Computed values

Calculations on mobile holes (h⁺) in anti-Ruddlesden–Popper Ca₄Bi₂O with HSE06 + spin-orbit coupling yield a maximum PF/τ at 300 K of 4.0 ×10¹⁰ W/(m K² s), a maximum PF/τ at 600 K of 11 ×10¹⁰ W/(m K² s) and a maximum PF/τ at 900 K of 19 ×10¹⁰ W/(m K² s).
With HSE06 + spin-orbit coupling, we obtain for CB electrons in BaLa₂PdO₅ (P4/mbm, #127) a maximum PF/τ at 300 K of 23 ×10¹⁰ W/(m K² s), a maximum PF/τ at 600 K of 22 ×10¹⁰ W/(m K² s) and a maximum PF/τ at 900 K of 19 ×10¹⁰ W/(m K² s).